Calculated properties

Be diffusing by the vacancy mechanism in WC (space group P6̄m2) (C-site species + V_C pair, chemical-potential range cut off by elemental precipitation or spontaneous vacancies, stability against other compounds not imposed) was studied in r2SCAN meta-GGA (remark: this method missed its lab check; diffusion in real samples may be far faster), where its activation energy of diffusion with equilibrium vacancies (W-rich) equals 5.07 eV and its activation energy of diffusion with equilibrium vacancies (C-rich) equals 5.53 eV. Within DFT (PBEsol), a kink in a ledge lying along [11̄0] on the (110) surface plane of Rh (space group Fm3̄m) (Rh atom with coordination number 6 (cutoff 3.20 Å) on the unreconstructed (15 17 3̄) vicinal surface, kink spacing 8.0 Å, terrace width 10.1 Å) is found to have an outward displacement from the bulk site (normal to the vicinal surface) of -0.16 Å, a mean change in its bond lengths from the bulk of -2.9 % and a centre of its occupied d states (relative to the Fermi level) of -2.22 eV. The ligand transfer F* + PCl3 → Cl* + PFCl2, which hands Cl to a top Ga atom (originally bonded to 3 F and 2 O) on surface-fluorinated β-Ga₂O₃(010), 11.6 F nm⁻² (A = 1.37 nm² per surface cell) was studied in HSE06-D3(BJ)//r2SCAN+rVV10 (remark: not checked against measurements; the surface is metastable, as it has a lower form), where its adsorption energy before reaction (negative if bound) equals -0.82 eV, its reaction energy (from the separated reactants to the separated products) equals -0.61 eV, its reaction energy (from the separated reactants to the adsorbed products, before desorption) equals -1.15 eV, its desorption energy of the gaseous product equals 0.53 eV and its reaction energy (from the separated reactants to the separated products, in the surface's lowest form found) equals -0.76 eV. Within rev-vdW-DF2, the band of the wag of CH2 bonded to C and three Ru (one mode per cell) at the reacting site before the step Et* → CH2=CH2* + H* (earlier: Et is adsorbed alone) on bare Ru(0001) (1.0 nm² cell) (remark: such values missed their lab check in r2SCAN+rVV10) is found to have a harmonic wavenumber of 1339 cm-1. Within transition-state theory on rev-vdW-DF2//r2SCAN+rVV10, the reaction O-H* + AlMe3 → O-AlMe2* + CH4 (first ligand exchange) on dried amorphous SiO2, with strained, exposed Si and 1.4 free OH per nm² (lateral cell area of 1.45 nm²) (remark: r2SCAN+rVV10 missed its lab check on barriers; one patch of a glass that a learned potential made) is found to have a log10 of the rate of crossing the barrier in s⁻¹ (from the gas at 1 Torr, per free site, 400 °C) of 4.1, a log10 of the rate constant of crossing the barrier in s⁻¹ (from the adsorbed state, 100 °C) of 8.9, a log10 of the rate constant of crossing the barrier in s⁻¹ (from the adsorbed state, 200 °C) of 9.5, a log10 of the rate constant of crossing the barrier in s⁻¹ (from the adsorbed state, 300 °C) of 10.0 and a log10 of the rate constant of crossing the barrier in s⁻¹ (from the adsorbed state, 400 °C) of 10.3. N₂H₄* → NH₂NH* + H* on Mo(110) already carrying 7.1 × 10¹⁴ CO/cm² (lateral cell area: 1.12 nm²) was studied in r2SCAN+rVV10//rev-vdW-DF2 (remark: the same calculation in rev-vdW-DF2 missed its lab check on clean surfaces' barriers), where its activation barrier from the adsorbed reactant equals 1.21 eV, its reverse activation barrier from the separately adsorbed products equals 1.94 eV and its energy of the transition state less that on the clean surface, both relative to the gas equals -0.06 eV. Interstitial Pt in rhombohedral BaTiO3 (space group R3m) was studied in r2SCAN meta-GGA, where its distance from the Pt atom to its nearest neighbour, O (charge +5) equals 1.90 Å, its distance from the Pt atom to its nearest neighbour, O (charge +4) equals 1.94 Å, its distance from the Pt atom to its nearest neighbour, O (charge +3) equals 1.94 Å and its distance from the Pt atom to its nearest neighbour, O (charge +2) equals 2.03 Å. a single Ir adatom at a B step (with a triangular microfacet) of Ag(111) was studied in transition-state theory on PBEsol with r2SCAN+rVV10's prefactor (remark: the same calculation in r2SCAN+rVV10 missed its lab check on barriers; the adatom is metastable, as it's lower once it enters or rearranges the surface; functionals disagree on its spin; only a scale, as the barrier is under 3 kT), where its rate per path of hopping on the terrace (250 °C) equals 1.3e+11 s⁻¹ and its rate per path of hopping on the terrace (400 °C) equals 2.1e+11 s⁻¹. Within HSE06 hybrid DFT, Se on Si's site near the interface of pseudomorphic Si0.75Ge0.25 on Si(001) (distance from interface 1 into Si₀.₇₅Ge₀.₂₅ = 2.1 Å, 4 bonds to Si) (remark: one site in one model; this method missed its lab check) is found to have a vertical level above valence band of Si0.75Ge0.25 (charge +1 to 0) of 0.67 eV, a relaxation energy after the vertical transition (charge +1 to 0) of 0.02 eV, a vertical level above valence band of Si0.75Ge0.25 (charge 0 to +1) of 0.63 eV, a relaxation energy after the vertical transition (charge 0 to +1) of 0.02 eV and a mass-weighted displacement ΔQ between the charge states (+1/0) of 0.5 amu^½ Å. The reaction O-H* + AlMe2(OiPr) → O-AlMe(OiPr)* + CH4 (first ligand exchange) on wurtzite ZnO(101̄0), hydroxylated with 3.0 nm⁻² terminal OH, 3.0 nm⁻² bridging OH and 3.0 nm⁻² H₂O (lateral cell area of 1.34 nm²) was studied in rev-vdW-DF2//r2SCAN+rVV10 (remark: not checked against measurements), where its adsorption energy before reaction (negative if bound) equals -1.84 eV, its reaction energy (from the separated reactants to the separated products) equals -1.71 eV, its reaction energy (from the separated reactants to the separated products, at the best site found) equals -3.10 eV, its reaction energy (from the separated reactants to the adsorbed products, before desorption) equals -1.92 eV and its desorption energy of the gaseous product equals 0.21 eV. An O atom (bonded to 1 In and 3 Zn; 2.90 Å from the defect) at an O vacancy with one H 2.7 Å away (charge -1; as H on metal; the missing O was bonded to 1 In and 3 Zn; the metals nearest to the vacant site are Zn at 1.6 Å, Zn at 1.8 Å, In at 2.0 Å, Zn at 2.2 Å and Zn at 3.1 Å) in non-crystalline In–Ga–Zn oxide with [In]:[Ga]:[Zn] = 5:1:6 was studied in r2SCAN meta-GGA (remark: such values missed their lab check; a learned potential made the glass; it may ionize in a larger cell; metals trap two of the electrons, and in HSE06 such forms are almost never as stable as charge +1), where its quadrupole coupling C_Q of ¹⁷O equals -2.78 MHz and its field-gradient asymmetry η equals 0.43. Within LDA on r2SCAN+rVV10 geometries, an unsupported (010) nanosheet comprising 2 cationic layers of orthorhombic Pca21-ZrO₂ (polar axis along c, 2 O per surface replaced by 2 F each, per 27 Å² cell) (remark: not checked against measurements; it may have no barrier to the lower form; only metastable) is found to have a surface energy (mean of both faces, relative to the crystal and free HF and H2O at 0 K) of -0.97 J/m² and an energy relative to the bulk monoclinic (P21/c) phase and free HF and H2O at 0 K of -776.0 meV per cation.